Computed values

Crystal, Symmetry, Case, Method, Remark, Result
WTaCsN4, P-3, -, r²SCAN+rVV10, -, mean atomic volume 20 Å3/atom
Al5Cu6Ba, I-42d, face: (1 0 1), r2SCAN meta-GGA, -, minimum surface energy among terminations of the (101) plane 0.79 J m⁻²; work function of the most stable (101) termination 2.96 eV
Ti2Te3S, C2/m, -, r²SCAN+rVV10, -, shear modulus μ 19 GPa; Young's modulus (Y) 46 GPa
Ag2TeO3, P2_1/c, -, r2SCAN meta-GGA, -, E_f -0.6 eV/atom
Ga2Sm2CaO7, Cc, -, r2SCAN meta-GGA, -, mean atomic volume 12 Å3/atom
Ti(NO3)4, P21/c, (110) surface, r²SCAN+rVV10, -, surface energy 0.1 J m⁻²
NaHoTi2O6, Pmn21, -, r2SCAN meta-GGA, 4f moments left out, net magnetic moment μ 0.0 Bohr magnetons per atom
Cr2LiNaO7(100) surface, Cmcm, -, "HSE06, as a correction to r²SCAN+rVV10", the crystal distorts in a learned potential, IP_HSE06 9.62 eV; electron affinity χ of the lowest-energy surface calculated with HSE06 5.76 eV
MnBiLaO6(10-13) surface, P-31c, -, r2SCAN meta-GGA, -, surface energy 1.1 J m⁻²
ScRu2Ga, P4/mmm, (101) surface, r2SCAN meta-GGA, -, electron work function 4.0 eV
Ni4YGe(11-21) surface, P-6m2, -, r2SCAN meta-GGA, "on (11−21), next to Ni and Y", "E_ads(dissociated NH3, adjacent fragments, r2SCAN) -1.77 eV"
Sn2InCuCo2Ta2Hf, Imm2, -, r2SCAN meta-GGA, -, D_calc 11.02 g/cc; cohesive energy per atom 5.14 eV/atom